Simulation summary

| formula | symmetry | functional | D(E) averaged from about 0.4 eV below to about 0.4 eV above EF [states/eV per atom] |
|---|---|---|---|
| Ni2Cu3In5 | Cm | hybrid DFT (HSE06) | 0.252 |
| Sn2Mg6Sr | P4/mmm | DFT (PBEsol) | 0.379 |